Q: What does r2SCAN give for the As-vacancy pair (As_{N}–V_{N}) in wurtzite GaN [P63mc] (in its lowest form at each charge) (remark: not checked against measurements)?
A: The acceptor ionization energy (0/1-) is 2.27 eV, the pressure coefficient of the energy separation from the VBM up to the (0/-1) level is 3 meV/GPa and the pressure coefficient of the energy separation from the (0/-1) level up to the CBM is 32 meV/GPa.

Task: estimate the PBEsol result for the band of the antisymmetric Si-Cl stretch of Cl bonded to Si (mixed with the skeletal bend at Si bonded to three Cl and O; the lower in wavenumber of 2 such; one mode per cell) at the reacting site after the step O-H* + SiCl4 → O-SiCl3* + HCl on amorphous SiO2 with 4.1 OH per nm² (1.5 nm² cell) (remark: such values missed their lab check in r2SCAN+rVV10; one small patch, and a learned potential made the glass; the product may have lower forms).
Answer: harmonic frequency 582 1/cm

Q: What does PBEsol on r2SCAN+rVV10 geometries give for an isolated slab with 4 metal-atom layers built from bulk non-polar Pbcn HfO2 in the (110) orientation (indexed on a 4.9 × 5.7 × 5.2 Å cell, with 2 H2O taken up on each face per 39 Å² cell) (remark: the same calculation in r2SCAN+rVV10 missed its lab check)?
A: The specific surface energy (mean of both faces, relative to the crystal and free H2O at 0 K) is -0.07 J/m2 and the mean H2O uptake energy per molecule, relative to the adsorbate-free film (negative if downhill) is -1.879 eV.

Q: What does PBEsol give for Sr on C's site in 3C-SiC [F-43m] (charge +4) (remark: from a small supercell, whose images affect the defect strongly)?
A: The Sr–Si distance to the 4 nearest Si neighbors is 2.68 Å.

Q: What does HSE06 give for ZrRe2 [P63/mmc] (r2SCAN structure)?
A: The G/A (ballistic) across (0001) is 0.651 ×10¹⁵ S/m², the G/A (ballistic) across (10-10) is 0.584 ×10¹⁵ S/m², the G/A (ballistic) across (11-20) is 0.594 ×10¹⁵ S/m² and the G/A (ballistic) across (10-11) is 0.618 ×10¹⁵ S/m².

Q: What does r2SCAN+rVV10 give for ML SnS (SnS structure) (at -4% biaxial strain, relaxed from a polar start) (remark: not checked against measurements)?
A: The valence band maximum relative to the vacuum above (at 0.74 of the way from Γ to X) is -4.703 eV and the E_CBM at Γ w.r.t. the vacuum above the top surface is -3.212 eV.

Task: estimate the rev-vdW-DF2 result for the reaction cyclo[C(O)CCHCHCCHCHCH2]* → CCHCHCCHCHCH2CO* on Rh(211).
Answer: breaking C–C bond length in the transition state 1.84 Å, TS imaginary mode frequency with a frozen slab (absolute value) 488 1/cm, net Bader charge on the adsorbate in the activated complex -0.86 e and ΔE_ZPE‡ for the forward reaction -0.05 eV

Task: estimate the r2SCAN+rVV10//rev-vdW-DF2 result for the reaction AlCl* → Al* + Cl* on Al/Ni-terminated NiAl(110) (remark: the same calculation in rev-vdW-DF2 missed its lab check; the saddle has no imaginary mode on a rigid slab).
Answer: intrinsic activation energy of the surface step, from the adsorbed reactant 1.29 eV and Ea,app (from the gas-phase reactant) -1.58 eV

Q: What does r2SCAN+rVV10 give for the (110) surface of tetragonal (P42/nmc) ZrO2 (indexed on the primitive cell, with water at a chemical potential of -1.5 eV from a free molecule's energy at 0 K, lowest termination found) (remark: this method missed its lab check)?
A: The surface energy is 1.59 J/m².

Q: What does rev-vdW-DF2 with spin-orbit coupling give for an antiparallel bilayer of GaSe-type AlS on H-MoTe2 in AbA CbbC stacking (sites lettered from the bottom, anions in capitals, strained to a common lattice) (remark: not checked against measurements)?
A: The vacuum-aligned VBM at K (upper-side vacuum) is -4.903 eV, the layer 1 character of the valence-band maximum (bottom layer = 1) is 100 %, the layer 2 character of the valence-band maximum (bottom layer = 1) is 0.00 %, the E_CBM at M w.r.t. the vacuum above the top surface is -4.331 eV, the fraction of the CBM state localized on layer 1 from the bottom is 4 % and the fraction of the CBM state localized on layer 2 from the bottom is 96 %.

Task: estimate the HSE06 on r2SCAN geometries result for an O atom (bonded to 3 Ga; 3.86 Å from the defect) at an O vacancy (charge +2; the missing O was bonded to 3 Ga; nearest metals Ga at 2.1 Å, Ga at 2.1 Å, Ga at 2.3 Å, Ga at 2.7 Å and Ga at 3.1 Å) in amorphous Ga2O3 (remark: such values missed their lab check; a learned potential made the glass).
Answer: ¹⁷O QCC (C_Q) 7.14 MHz

Task: estimate the rev-vdW-DF2 result for the reaction AlH3I* → AlH3* + I* on Al-terminated γ-TiAl(110) (remark: this method puts whole depositions too far uphill; a bond is so stretched that an adsorbate may be little more than its pieces).
Answer: energy of reaction with all species adsorbed separately 0.48 eV

Task: estimate the HSE06 on r2SCAN geometries result for an O atom (neighbours Ga at 1.85 Å (which has 4 O), Ga at 1.97 Å (5 O), In at 2.13 Å (6 O); 2.36 Å from the defect) at an O vacancy holding one H (charge +1; as H on metal; the missing O was bonded to 2 Ga and 1 Zn; nearest metals Ga at 1.9 Å, Zn at 1.9 Å, Ga at 2.4 Å, Ga at 2.4 Å and Ga at 3.4 Å) in amorphous InGaZnO_x (In/Ga/Zn molar ratio 2/1/1) (remark: such values missed their lab check; a learned potential made the glass).
Answer: ¹⁷O QCC (C_Q) 5.09 MHz and quadrupole asymmetry parameter η 0.56

Q: What does rev-vdW-DF2//r2SCAN+rVV10 give for the reaction Hf(OtBu)4 → Hf(OtBu)3* + OtBu* (Hf(OtBu)4 = tetrakis(tert-butoxo)hafnium) at a full inhibitor layer of butanal (bound by butanal → C4H7O* + ½ H2; 4.0 per nm²), less one molecule per cell, on W(110) (clean surface) (1.48 nm² cell) (remark: not checked against measurements)?
A: The E(adsorbed products) − E(separated reactants) is 0.49 eV.

Q: What does r2SCAN+rVV10 give for a single Cu adatom at a type-A step edge (square microfacet) of Ir(111)?
A: The first-neighbour Ir distance at the step foot is 2.51 Å, the QTAIM charge at the foot of the step is 0.30 e and the absolute Hirshfeld spin magnetic moment at the base of the step is 0.00 μ_B.

Task: estimate the B3LYP-D4/C-PCM result for the third transition state in the aqueous cleavage of the Si-O bond of SiF3-OSi(OH)3 (a cluster model of SiO2) by HF with H3PO4 (3 further explicit waters, etchant at 1 mol/L, its parts already together, associative path; at this point: H transfer).
Answer: Si-O bond distance (bond to the leaving group) 1.837 Å and modulus of the imaginary frequency ωi 229 1/cm

Task: estimate the rev-vdW-DF2 result for the loss of one Br atom from adsorbed Al(CH3)3Br to the Al/Sc-terminated Al3Sc(111) surface, leaving Al(CH3)3* and Br* (remark: this method puts whole depositions too far uphill; an adsorbate has partly split).
Answer: energy of reaction with all species adsorbed separately -0.41 eV

Task: estimate the r2SCAN result for Pd [Fm-3m] (in shear on (111) along [1-10], other stresses relaxed) (remark: a lower, probably false magnetic state was set aside).
Answer: lowest phonon frequency at 15.8% shear strain (small-supercell wavevectors, translational modes excluded, negative if imaginary) 1.67 THz

Task: estimate the r2SCAN-D4/SMD//B3LYP-D4 result for the aqueous reaction HF + H14F2Si10 (SMILES F[Si]1(F)[SiH]2[SiH2][SiH]3[SiH2][SiH]([SiH2]2)[SiH2][SiH]1[SiH2]3) → H15F3Si10 (SMILES F[Si](F)(F)[SiH]1[SiH2][SiH]2[SiH2][SiH2][SiH2][SiH]([SiH2]2)[SiH2]1) (undissociated molecules at 1 mol/L in pure water, no explicit solvent) (remark: checked against only a few measurements; the continuum hydrates HF too weakly).
Answer: Gibbs free energy change for the reaction at 25 °C -107.3 kJ/mol

Task: estimate the HSE06-D3(BJ)//r2SCAN+rVV10 result for the etch step SF4(g) → F (on 1 Mg) + SF3 (on 2 Mg and 1 O) (SF4 breaking its S-F bond) on bare MgO(100) (1.41 nm² cell).
Answer: calculated electronic gap of the starting thin slab model, counting surface states 4.87 eV, slab HOMO energy vs. vacuum before the reaction step -6.11 eV, energy of the lowest unoccupied state of the initial slab, referenced to vacuum -1.24 eV and calculated E_gap (thin slab, incl. surface states, products adsorbed) 4.82 eV

Task: estimate the r2SCAN result for an O atom (neighbours Zn at 1.97 Å (which has 5 O), Zn at 1.98 Å (4 O), Zn at 2.02 Å (5 O), In at 2.21 Å (6 O)) in amorphous ternary oxide containing indium and zinc in a mole ratio of 1 to 3 (defect-free, quenched sample 1) (remark: not checked against measurements; a learned potential made the glass).
Answer: ΔEB(O 1s, initial state) with respect to the pristine-film O average -0.36 eV

Task: estimate the r2SCAN on rescaled RPBE geometries result for interstitial H in Co [Fm-3m] (ferromagnetic, under 1 bar of H2, if no compound forms) (remark: this functional tends to overestimate metals' moments).
Answer: log₁₀ solubility of H (H/host atomic ratio) at 100 °C -8.3, log₁₀ solubility of H (H/host atomic ratio) at 400 °C -6.1 and log₁₀ solubility of H (H/host atomic ratio) at 800 °C -5.0

Task: estimate the r2SCAN-D4//ωB97X-D3(BJ) result for the reaction TaO2Br(g) + e⁻ → TaOBr⁺(g) + O⁻(g) + e⁻ (remark: not checked against measurements).
Answer: thermochemical threshold at 0 K 13.38 eV

Task: estimate the B3LYP-D4/C-PCM with 12 explicit outer waters result for the [MgF(H2O)5]⁺ cation in water (octahedral, singlet).
Answer: average bond distance r(Mg–F) 1.986 Å, Mg–water bond distance (avg.) 2.115 Å, number of solute–outer water hydrogen bonds with the solute as donor 10 and number of H-bonds accepted from outer-shell waters 6

Task: estimate the rev-vdW-DF2 result for an ordered monolayer of the phosphonic acid C4H11O3P (R-PO(OH)2 → RPO3* + H2, R = butyl) on adsorbate-free Mo(110) surface (3.58 molecules per nm², 1 per cell) (remark: this kind of calculation missed its lab check).
Answer: SAM thickness (uncoated surface's top atom to molecules' top atom, H atoms excluded) 6.4 Å

Q: What does ωB97M-V//ωB97X-D3(BJ) give for gaseous InMe(OPh) (name: methyl(phenoxo)indium) (remark: not checked against measurements)?
A: The adiabatic ionisation potential (AIP) is 6.64 eV.

Q: What does ωB97M-V/SMD//B3LYP-D4 give for the oxidation of the Si-Si bond in the silicon cluster model SiH2(OH)-SiH2F by H2O2 in aqueous solution (3 further explicit waters, etchant at 1 mol/L, multistep oxidation) (remark: this method missed its lab check; in ωB97M-V/SMD it lies below a neighboring minimum, so is no barrier from that side)?
A: The first transition-state free energy with respect to infinitely separated reactants (silicon–oxygen bond formation and hydrogen transfer, 25 °C) is 31.6 kJ/mol.

Q: What does HSE06 give for a C vacancy near the SiO2-covered polar faces of 4H-SiC (1.3 Å into the 4H-SiC from interface 1, the Si face, (0001), of 4H-SiC against SiO2, at a site bonded to 4 Si) (remark: one site in one model; includes a wider rearrangement of the stack; this method missed its lab check)?
A: The thermodynamic transition level ε(0/-2) relative to the 4H-SiC valence band maximum is 2.80 eV, the ε(0/-2) relative to the conduction band minimum of 4H-SiC, measured downward is 0.34 eV, the E(0/-2) − EV, with EV of amorphous SiO2 is 4.96 eV and the energy from the 0/-2 transition level up to the amorphous SiO2 CBM is 2.51 eV.

Task: estimate the HSE06 ΔSCF on r2SCAN+rVV10 geometries result for a surface Al atom (bonded to 5 O, and to N of the adsorbate; 2.0 Å below the adsorbate-free surface's top heavy atom) beside intact adsorbed aniline on amorphous Al2O3 with a surface OH density of 7.2 nm⁻² (coverage 0.90 per nm²) (remark: one small patch, and a learned potential made the glass; the surface is metastable, as it has a lower form; its calibration, in a metal, may not carry over).
Answer: Al 2p3/2 binding energy (referenced to the vacuum level of the adsorbate-free surface, calibrated to one measured line) 79.73 eV

Q: What does r2SCAN give for Te-doped Si3Ge (P-4m2, 2.08% of Ge sites substituted, 2.5×10²⁰ cm⁻³) (ordered alloy, periodic array of neutral dopants, at the undoped r2SCAN lattice, no spin-orbit coupling) (remark: not checked against measurements; one dopant per cell can't show mixed charge states)?
A: The n/ND is 2.

Q: What does PBE0-D3(BJ) on r2SCAN+rVV10 geometries give for the reaction Si-CH3 + HCl → Si-Cl + CH4 of one molecule with one Si-CH3 bond in porous organosilicate glass (SiCOH) with a CH3:Si ratio of 2:3 (Si27C18O45H54 model) (at one 1.83 Å bond picked as typical, with the attacked Si bonded to 3 O and 1 C, and the leaving C to 3 H and 1 Si at angles of 110°, 111° and 111° to the bond) (remark: not checked against measurements; the glass is a bond-switching model)?
A: The energy of the pre-reaction complex relative to the gas-phase molecule and the bare glass is -0.40 eV.

Q: What does r2SCAN with half a core hole give for an O atom (neighbours Zn at 2.09 Å (which has 3 O), In at 2.10 Å (6 O), In at 2.25 Å (5 O), In at 2.33 Å (6 O); 2.57 Å from the defect) at an O vacancy (charge 0; the missing O was bonded to 1 In, 1 Ga and 2 Zn; nearest metals Zn at 1.5 Å, Ga at 2.0 Å, Zn at 2.3 Å, In at 2.9 Å and Ga at 3.3 Å) in a-InGaZnO4 (remark: such values missed their lab check; a learned potential made the glass)?
A: The O K-edge XANES onset shift (same atom, with defect minus without) is 0.02 eV and the ΔE_centroid (O K-edge XAS, relative to the same atom without the defect) is -0.31 eV.